Computed values

| Compound | Space group | Case | Method | Remark | Result | lab value |
|---|---|---|---|---|---|---|
| Mn1 Pt2 Se6 | - | phosphorus on the selenium site (next to 1 Mn and 2 Pt) in a sheet, 1-in-18 replacement | r2SCAN meta-GGA | - | a-axis lattice constant 3.662 Å; cell length b 19.03 Å; thickness excluding van der Waals radii 2.816 Å; ⟨d_NN⟩ (dopant site, 3-fold coordination) 2.348 Å; relative variation of the area per atom 0.369 % | - |
| half-Heusler ZrPdGe | F-43m, cubic | nickel on the palladium site, 1-in-16 replacement | GW (G0W0 from PBE) | - | computed largest E_g near the Fermi energy 0.888 eV; computed highest occupied to lowest unoccupied eigenvalue gap 0.888 eV | - |
| Pd1 Si1 Zr1(10-10) | P-62m, hexagonal | 17.1 Å thick film | r²SCAN+SOC | - | work function φ 3.20 eV | - |
| β-Co(111) | - | 6.0 Å thick film | r2SCAN meta-GGA | - | surface formation energy 2.42 J/m^2 | Co (Fm-3m): mean surface energy 2.282 J/m² (high temperature, near melting point) |
| Ca2 Sr5(110) | C2/m, monoclinic | 10.6 Å thick film | MGGAC | - | electronic density of states near the Fermi level (within about 0.2 eV) 1.056 states/eV per atom | - |
| Pt | - | (111) slab, ≈9-Å-thick layer | PBEsol+SOC | - | electronic density of states near the Fermi level (within about 0.2 eV) 1.688 states/eV per atom | - |
| ordered Cd0.5Zn0.5Te | R3m, rhombohedral | aluminum on the zinc site, 1-in-7 replacement | r2SCAN meta-GGA | doubtful | ΔE_sub 1.04 eV | - |
| Cu1 Mg1 Pd1 Zr1(110) | F-43m, cubic | 6.8 Å thick film | HSE06 hybrid DFT | - | work function φ 3.69 eV | - |
| ordered Hg0.8Zn0.2S(100) | I-4m2, tetragonal | 6.1 Å thick film | DFT (PBEsol) | - | ionization potential (IP) 5.51 eV | - |
| YSc4InN6 | P3m1 | neutral N vacancy (site 3 of 6), 36-atom cell | r2SCAN meta-GGA | - | computed largest E_g near the Fermi energy 0.827 eV; computed highest occupied to lowest unoccupied eigenvalue gap 0.000 eV | - |
| PtSbAs | P213 | - | r2SCAN meta-GGA | - | a-axis lattice constant 6.261 Å | - |
| Ba1 O3 Pd1 | C2/m, monoclinic | - | r²SCAN+D3(BJ) | - | volume 14.7 Å³/atom | - |
| ordered AgAlS0.5Se1.5 | C2, monoclinic | tellurium on the sulfur site, 1-in-4 replacement | DFT (PBEsol) | - | ΔE_sub 1.10 eV | - |
| Co2 Ga1 Ge1(110) | Fm-3m, cubic | 6.1 Å thick film | HSE12s | doubtful: it includes the strain energy of another functional's geometry | surface formation energy 0.15 J/m^2 | - |
| CaOBr | - | Se substituting for Br in a sheet, 1 in 8 | HSE06 hybrid DFT | - | a-axis lattice constant 4.444 Å; cell length b 6.338 Å; thickness excluding van der Waals radii 6.295 Å; ⟨d_NN⟩ (dopant site, 3-fold coordination) 2.993 Å; relative variation of the area per atom -0.473 % | - |
| Ca1 Ga1 Si1 Zn2 | I-4m2, tetragonal | - | DFT (PBEsol) | - | lowest optical phonon frequency at Γ (imaginary shown as negative) 81.71 cm^-1 | - |
| scheelite ScVO4 | - | palladium on the vanadium site, 1-in-4 replacement | GAM | doubtful: it includes the strain energy of another functional's geometry | ΔE_sub 9.29 eV | - |
| Ge1 Sb1 V1(100) | P4/nmm, tetragonal | 3.6 Å thick film | DFT-LDA | - | work function φ 4.57 eV | - |
| Au1 Cu2 Hf3 Zn3 | P-62m, hexagonal | - | DFT (PBEsol) | without LO-TO splitting | maximum zone-center phonon frequency (no LO-TO splitting) 228 cm^-1 | - |
| Sc7WSi16 | Cc | far pair | BEEF-vdW | doubtful: it includes the strain energy of another functional's geometry | pair association energy (negative favors association) 0.072 eV | - |
| Bi1 Sc5 | Cmmm, orthorhombic | - | GAM | doubtful: it includes the strain energy of another functional's geometry | formation energy per atom -0.12 eV atom⁻¹ | - |
| Co1 Mo1 Rh1 Ru1 | Pm, monoclinic | neutral cobalt-on-molybdenum antisite (site 1 of 2), supercell size: 32 atoms | r2SCAN meta-GGA | - | electronic density of states near the Fermi level (within about 0.4 eV) 0.768 states/eV per atom; spin polarization near E_F -7.30 %; total magnetization of the cell 11.44 μ_B; max. atomic spin moment m_s 2.059 μ_B | - |
| Au3 Bi2 In2(110) | C2/m, monoclinic | 8.1 Å thick film | HSE06 hybrid DFT | - | electronic density of states near the Fermi level (within about 0.2 eV) 0.390 states/eV per atom | - |
| Cu5 Ni1 Ru2(11-20) | P3m1, trigonal | 6.4 Å thick film | r2SCAN meta-GGA | - | surface formation energy 2.11 J/m^2 | - |
| Ta2W3 | - | (001) film, about 8 Å thick ({100} on the underlying cubic axes), with Nb for the outermost W | LDA+SOC | - | computed band gap 0.00 eV | - |
| Ag2Cu3 | - | (101) film, about 8 Å thick | SG4 | - | electronic density of states near the Fermi level (within about 0.2 eV) 0.348 states/eV per atom | - |
| Al1 Ni1 Yb1(10-10) | P-62m, hexagonal | 17.1 Å thick film | HSE06 hybrid DFT | - | work function φ 2.74 eV | - |
| NaLiTi2Ir2Sn2 | P-4m2 | - | DFT (PBEsol) | - | median optical transition energy 2.749 eV; mixing energy relative to LiTiIrSn and NaTiIrSn in the F-43m structure 7.919 meV per atom | - |
| Bi1 In1 S1 | C2/m, monoclinic | 2D form, 1 ML | HSE06+D3 | - | ionization potential (IP) 5.11 eV | - |
| Cu2 S4 Si1 Zn1 | Pmn21, orthorhombic | gallium on the silicon site, 1-in-4 replacement | BEEF-vdW | doubtful: it includes the strain energy of another functional's geometry | ΔE_sub 0.19 eV | - |
| ordered ZnSnP1.5Sb0.5 | C2, monoclinic | - | HSE06 hybrid DFT | - | computed largest E_g near the Fermi energy 1.061 eV; computed highest occupied to lowest unoccupied eigenvalue gap 1.061 eV | - |
| Bi2 Te3 | Pnma, orthorhombic | 2D form, 1 ML | HSE06+D3 | - | CBM depth below vacuum 4.06 eV | Bi2 Te3 (R-3m): electron affinity 5.2 eV |